DFT results

| crystal | symmetry | case | method | result |
|---|---|---|---|---|
| C2F6Se | P21/m | at 1.5 GPa | rev-vdW-DF2 | calculated band gap 2.7 eV |
| α-lead dioxide | - | -0.8% uniaxial strain along [100] | MACE-MPA-0 (machine-learned potential) | energy relative to the unstrained cell 0.215 meV/atom; uniaxial stress, positive in tension -0.589 GPa |
| Rh5Pt3 | I-4m2 | on the lattice of Co5Pt3 | PBEsol | density of states within about 0.2 eV of the Fermi level 1.241 states/eV per atom |
| RuCeSbO | P4/nmm | on the lattice of CeRuAsO | MACE-MPA-0 (machine-learned potential) | shear modulus (Hill average) 57.99 GPa; Young's modulus (Hill average) 156.4 GPa; elastic constant C11 254.0 GPa; elastic constant C12 180.1 GPa; elastic constant C13 151.9 GPa; elastic constant C33 164.4 GPa |